At the band alignment in G0W0 (on r2SCAN's bands) level, a (0 1 0) slab of Li2SnTeO6 (Pnn2) shows an E_vac − E_VBM at the G0W0 level of 9.72 eV and a one-shot GW electron affinity at the most stable facet of 4.60 eV. At the band alignment in G0W0 (on r2SCAN's bands) level, the (201) surface of AgBe6Au11O24 (C2/m) shows an E_vac − E_VBM at the G0W0 level of 9.13 eV and a one-shot GW electron affinity at the most stable facet of 6.60 eV. According to band alignment in G0W0 (on r2SCAN's bands), a (1 0 0) slab of U2B2O8(SeO3) (P-1) has an E_vac − E_VBM at the G0W0 level of 8.56 eV and a one-shot GW electron affinity at the most stable facet of 3.36 eV. At the band alignment in G0W0 (on r2SCAN's bands) level, a (10-10) slab of LiLa3SiS7 (P6_3) (against: water) (remark: about 1.1 eV less on a face of like energy) shows an E_vac − E_VBM at the G0W0 level of 6.72 eV, a G0W0 electron affinity of 3.49 eV and a depth of the G₀W₀ valence band maximum below the water oxidation level at pH 7 of 1.47 eV. According to band alignment in G0W0 (on r2SCAN's bands), the (001) surface of Cd4(NO3)F7 (C2/m) has an E_vac − E_VBM at the G0W0 level of 10.25 eV and a G0W0 electron affinity of 5.93 eV. According to band alignment in G0W0 (on r2SCAN's bands), a (0 1 0) slab of Sr4Nd4Ga3AlO16 (P1) (against: CdTe) (remark: a learned potential puts a cut that couldn't be used 0.14 J/m² lower; 4f levels left out) has an E_vac − E_VBM at the G0W0 level of 7.65 eV, a G0W0 electron affinity of 1.65 eV, a G0W0 conduction band offset relative to CdTe for the most stable surface of 2.84 eV, a hole barrier height Φ_h from CdTe (G0W0, most stable facet) of 1.36 eV and a limiting band-offset barrier for carriers from CdTe (G₀W₀) of 1.36 eV. At the band alignment in G0W0 (on r2SCAN's bands) level, a (0 0 1) slab of CsMgAs (P4/nmm) shows an E_vac − E_VBM at the G0W0 level of 2.33 eV and a one-shot GW electron affinity at the most stable facet of 0.01 eV. According to band alignment in G0W0 (on r2SCAN's bands), a (1 1 -1) slab of InGa3(BO3)4 (C2/c) has an E_vac − E_VBM at the G0W0 level of 9.79 eV and a one-shot GW electron affinity at the most stable facet of 3.93 eV. According to band alignment in G0W0 (on r2SCAN's bands), a (1 0 0) slab of InNbMoO7 (P2_1/m) (remark: about 2.1 eV less on a face of like energy) has an E_vac − E_VBM at the G0W0 level of 10.04 eV and a one-shot GW electron affinity at the most stable facet of 6.00 eV. At the band alignment in G0W0 (on r2SCAN's bands) level, a (0 1 0) slab of BiAlHf2Ti4O16 (P2/c) shows an E_vac − E_VBM at the G0W0 level of 9.25 eV and a one-shot GW electron affinity at the most stable facet of 5.84 eV. At the band alignment in G0W0 (on r2SCAN's bands) level, the (11-20) surface of 8H-SiC (P63mc) shows an E_vac − E_VBM at the G0W0 level of 7.06 eV, a G₀W₀ band-edge margin for HER at pH 7 of -0.02 eV, a depth of the G₀W₀ valence band maximum below the water oxidation level at pH 7 of 1.81 eV and a limiting driving force for water splitting at pH 7 on the most stable surface (G0W0) of -0.02 eV. In experiments on SiC (cubic, F-43m), the ionisation energy is 7 eV (photoemission threshold). According to band alignment in G0W0 (on r2SCAN's bands), the (01-1) surface of Tl2HgCdInTa3O14 (P-1) (remark: about 0.5 eV less on a face of like energy; a learned potential puts a cut that couldn't be used 0.10 J/m² lower) has an E_vac − E_VBM at the G0W0 level of 8.57 eV and a one-shot GW electron affinity at the most stable facet of 6.43 eV. According to band alignment in G0W0 (on r2SCAN's bands), a (1 3 1) slab of Na3Pr2YO6 (C2/m) (remark: 4f levels left out) has an E_vac − E_VBM at the G0W0 level of 6.05 eV, a G0W0 electron affinity of -0.41 eV, a G0W0 valence band offset E_v(Si) − E_v(material) for the most stable surface of 0.12 eV, a quasiparticle barrier height min(Φ_e, Φ_h) from Si at the G_0W_0 level of 0.12 eV and a G0W0 conduction band offset at the most stable surface relative to silicon of 5.03 eV. At the band alignment in G0W0 (on r2SCAN's bands) level, the (110) surface of AlGeSbO6 (P42nm) shows an E_vac − E_VBM at the G0W0 level of 9.84 eV and a one-shot GW electron affinity at the most stable facet of 5.05 eV. According to band alignment in G0W0 (on r2SCAN's bands), a (1 1 2) slab of KSi (I4_1/acd) has an E_vac − E_VBM at the G0W0 level of 3.19 eV and a one-shot GW electron affinity at the most stable facet of 0.98 eV. According to band alignment in G0W0 (on r2SCAN's bands), a (0 0 1) slab of KAlTeSe (C2/c) (against: water) has an E_vac − E_VBM at the G0W0 level of 6.38 eV, a G0W0 electron affinity of 2.16 eV, a G₀W₀ band-edge margin for HER at pH 7 of 1.86 eV, a depth of the G₀W₀ valence band maximum below the water oxidation level at pH 7 of 1.12 eV and a limiting driving force for water splitting at pH 7 on the most stable surface (G0W0) of 1.12 eV.